Simulation summary

| compound | case | theory | remark | gas-phase electronic contribution to the activation free energy at 25 °C [kJ/mol] | continuum solvation term of the activation Gibbs energy ΔG‡ at 25 °C [kJ/mol] | contribution of the zero-point energy change to the free energy of activation at 25 °C [kJ/mol] | thermal enthalpy contribution to the Gibbs free energy of activation at 25 °C [kJ/mol] | entropic component of the activation free energy (−TΔS, 25 °C) [kJ/mol] |
|---|---|---|---|---|---|---|---|---|
| aqueous cleavage of the Si-N bond of Si(SiH3)3-NHSiH3 (a cluster model of silicon-rich nitride) by water | 3 further explicit waters, in pure water, associative path | ωB97M-V/SMD//B3LYP-D4 | this method missed its lab check; ωB97M-V's Si-N barriers are far below those from measured etch rates | 70.7 | -24.3 | 6.2 | -2.7 | 52.3 |
| aqueous cleavage of the Si-C bond of SiF3-CH=CH2 (a cluster model of a low-k film, as made or after a plasma) by acid hydrolysis with H3O⁺ | 3 further explicit waters, etchant at 1 mol/L, associative path | ωB97M-V/SMD//B3LYP-D4 | this method missed its lab check; probably too high, as the hydronium must stay beside the bond | 138.9 | -53.9 | 2.3 | -6.9 | 67.9 |
| Sc–O bond cleavage in Sc(OH)$_2$(H$_2$O)-OSc(OH)$_2$(H$_2$O) (a cluster model of Sc$_2$O$_3$) by F⁻ in aqueous solution | 3 further explicit waters, etchant at 1 mol/L, a path on which the metal first binds the new group | ωB97M-V/SMD//B3LYP-D4 | this method missed its lab check; the metal has fewer neighbors than in many solids, so may react far more easily than its film; the metal may hold too few waters; ωB97M-V's barriers on metals are below measured ones; forms with a further bridge, which can be much lower, were left out | 49.5 | 1.4 | -16.3 | 2.1 | -5.4 |
| wet-chemical oxidation of silicon by an aqueous NH$_3$/H$_2$O$_2$ mixture as modeled at the Si-Si bond of the Si(SiH$_3$)$_2$F-SiH$_3$ cluster | 3 further explicit waters, etchant at 1 mol/L, its parts already together, multistep oxidation | ωB97M-V/SMD//B3LYP-D4 | this method missed its lab check | -8.2 | -23.6 | 7.5 | -0.5 | 58.2 |
| OH⁻-induced splitting of the Ti–O bond in a water-solvated titanium silicate cluster (TiF$_3$-OSi(OH)$_3$) | 3 further explicit waters, etchant at 1 mol/L, hydrolysis | ωB97M-V/SMD//B3LYP-D4 | this method missed its lab check; the metal has fewer neighbors than in many solids, so may react far more easily than its film; the metal may hold too few waters; ωB97M-V's barriers on metals are below measured ones; forms with a further bridge, which can be much lower, were left out | 41.8 | -22.7 | 3.3 | -3.0 | 5.1 |
| F⁻ attack on the Si-N bond of Si(NH$_2$)$_2$-NH in the Si(NH$_2$)$_2$NH(SiH$_2$NH)$_3$ ring, a silicon nitride cluster model, in water | 3 further explicit waters, etchant at 1 mol/L, associative path | ωB97M-V/SMD//B3LYP-D4 | this method missed its lab check; ωB97M-V's Si-N barriers are far below those from measured etch rates | -42.3 | 56.9 | 7.9 | -7.2 | 73.5 |
| the aqueous cleavage of the In-N bond of In(OH)2(H2O)-NHIn(OH)2(H2O) (a cluster model of InN) by OH⁻ | 3 further explicit waters, etchant at 1 mol/L, hydrolysis | ωB97M-V/SMD//B3LYP-D4 | this method missed its lab check; the metal has fewer neighbors than in many solids, so may react far more easily than its film; the metal may hold too few waters; ωB97M-V's barriers on metals are below measured ones; forms with a further bridge, which can be much lower, were left out | 91.3 | -22.9 | -6.6 | -0.2 | -0.7 |
| HF-induced splitting of SiF$_3$-N(CH$_3$)SiH$_3$ (SiCN model cluster) at its Si–N bond under aqueous conditions | 3 further explicit waters, etchant at 1 mol/L, associative path | ωB97M-V/SMD//B3LYP-D4 | this method missed its lab check; ωB97M-V's Si-N barriers are far below those from measured etch rates | 92.6 | -31.4 | -8.3 | 0.4 | -3.9 |
| aqueous oxidation of the Si-Sb bond of Si(OH)3-SbH2 (a cluster model of antimony-doped silicon) by peracetic acid | 3 further explicit waters, etchant at 1 mol/L, one-step oxidation | ωB97M-V/SMD//B3LYP-D4 | this method missed its lab check | 17.2 | -1.5 | 1.0 | -2.6 | 59.9 |
| reaction of H₃PO₄ with AlCl₂(H₂O)–PH₂ (model compound for AlP) that cleaves the Al–P linkage in aqueous solution | microsolvated by 3 extra waters, 1 mol/L etchant, metal binds the entering ligand first | ωB97M-V/SMD//B3LYP-D4 | this method missed its lab check; the vibrations don't confirm a saddle; the metal has fewer neighbors than in many solids, so may react far more easily than its film; the metal may hold too few waters; ωB97M-V's barriers on metals are below measured ones | 1.0 | 39.7 | 0.9 | -2.2 | 4.5 |
| HF-induced Ge-Ge bond breaking in GeH$_2$(GeH$_3$)-GeH$_3$ (a germanium cluster model) in water | 1 further explicit water, etchant at 1 mol/L, direct path with no adduct | ωB97M-V/SMD//B3LYP-D4 | this method missed its lab check; ωB97M-V's barriers for Ge and SiGe are far above those from measured etch rates | 217.4 | -46.2 | -8.2 | 2.8 | 35.3 |
| reaction of the OH⁻ anion with Si(GeH$_3$)(OH)$_2$–GeH$_3$ (model compound for SiGe) that cleaves the Si–Ge linkage in water | 4 further explicit waters, etchant at 1 mol/L, associative path | ωB97M-V/SMD//B3LYP-D4 | this method missed its lab check; ωB97M-V's barriers for Ge and SiGe are far above those from measured etch rates | 45.2 | 8.9 | -2.9 | -4.2 | 9.6 |